DFT results

An O atom (bonded to 3 In; 1.79 Å from the defect) at interstitial H (charge +1; as a hydroxyl; nearest metals Ga at 2.3 Å, In at 2.8 Å, In at 2.9 Å, In at 3.2 Å and In at 3.3 Å) in InGaZnO4 in a low-density amorphous state at 5.53 g/cm³ was studied in LAK on r²SCAN geometries (remark: such values missed their lab check; a learned potential made the glass), where its ¹⁷O C_Q equals -3.30 MHz.